DFT results

DFT-r2SCAN gives LaMgSi3 in Cmcm, No. 63 a ρλ along the worst axis of 26.5 ×10⁻¹⁶ Ω m².
DFT-r2SCAN gives Ca3Pd3In in Cmcm, No. 63 a ρλ along the worst axis of 29.4 ×10⁻¹⁶ Ω m².